We ran DFT (PBEsol) on the (110) surface of L10 NiPt (P4/mmm) (7.6 Å film) and found that its E_surf is 2.42 J/m².
We ran DFT (PBE) on the HfLiGa (11-20) surface (P-6m2) (4.4 Å thick) and found that its E_surf is 1.16 J/m².
When the Ga3AlAs2P2 (010) surface (Cm) (9.8 Å thick) is calculated with r2SCAN+D3(BJ)-ATM, the E_surf is 0.97 J/m².
When the magnesium oxide (001) surface (4.2 Å thick) is calculated with PBE+D3(BJ) (remark: doubtful: it includes the strain energy of another functional's geometry), the E_surf is 1.34 J/m². Experiment gives the (001) surface of MgO (Fm-3m) a surface energy of 1.2 J/m² (rock-salt, (001) face).